First-principles data

At the rev-vdW-DF2//r2SCAN+rVV10 level, the reaction O-H* + MoO2Cl2 → O-MoO2Cl* + HCl at a full inhibitor layer of bis(dimethylamino)dimethylsilane (bound by SiMe2(NMe2)2 + H* → SiC4H12N* + C2H7N; 1.7 per nm²), less one molecule per cell, on a-HfO2 (6.7 OH/nm²) (1.19 nm² cell) (remark: not checked against measurements; a lower path may exist; from a constrained structure, not a true saddle; includes a rearrangement of the surface; one patch of a glass that a learned potential made; the top may be a constrained point on the way into the layer) shows a transition-state energy relative to the separated reactants of -0.54 eV and a change in transition-state energy on inhibition, inhibited minus uninhibited, most favourable site on each surface of 0.26 eV.